crystal & symmetry & functional & result \\
\hline
orthorhombic PbYCuS₃ & #62 & r2SCAN+rVV10 & effective hole mass m_h* along the direction of largest mass 4.33 mₑ; VB1–VB2 splitting at the VBM 0.08 eV; minimum interband spacing to the next-higher band over near-edge electron states 0.00 eV; minimum energy spacing between the highest and second-highest valence bands near the band edge 0.00 eV; splitting between the spin-up and spin-down conduction band minima 0.00 eV; energy separation between the VBM and the opposite-spin valence band edge 0.00 eV \\
SrPb(BO3)2 & R-3 & r2SCAN+rVV10 & effective hole mass m_h* along the direction of largest mass 6.63 mₑ; VB1–VB2 splitting at the VBM 0.48 eV; minimum interband spacing to the next-higher band over near-edge electron states 4.26 eV; minimum energy spacing between the highest and second-highest valence bands near the band edge 0.09 eV \\
tetragonal TlAlF₆ & #84 & r2SCAN+rVV10 & effective hole mass m_h* along the direction of largest mass 26.39 mₑ; VB1–VB2 splitting at the VBM 0.23 eV; minimum interband spacing to the next-higher band over near-edge electron states 1.66 eV; minimum energy spacing between the highest and second-highest valence bands near the band edge 0.09 eV \\
monoclinic ZnIn₂O₂Cl₄ & #12 & r2SCAN meta-GGA & effective hole mass m_h* along the direction of largest mass 13.7 mₑ; VB1–VB2 splitting at the VBM 0.64 eV; minimum interband spacing to the next-higher band over near-edge electron states 1.75 eV; minimum energy spacing between the highest and second-highest valence bands near the band edge 0.33 eV \\
Ga2I3 & P21/c & r2SCAN+rVV10 & effective hole mass m_h* along the direction of largest mass 4.43 mₑ; VB1–VB2 splitting at the VBM 0.26 eV; minimum interband spacing to the next-higher band over near-edge electron states 0.00 eV; minimum energy spacing between the highest and second-highest valence bands near the band edge 0.00 eV; splitting between the spin-up and spin-down conduction band minima 0.00 eV; energy separation between the VBM and the opposite-spin valence band edge 0.00 eV \\
orthorhombic PbCu₂SiS₄ & #31 & r2SCAN+rVV10 & effective hole mass m_h* along the direction of largest mass 1.26 mₑ; VB1–VB2 splitting at the VBM 0.00 eV; minimum interband spacing to the next-higher band over near-edge electron states 0.00 eV; minimum energy spacing between the highest and second-highest valence bands near the band edge 0.00 eV; splitting between the spin-up and spin-down conduction band minima 0.00 eV; energy separation between the VBM and the opposite-spin valence band edge 0.00 eV \\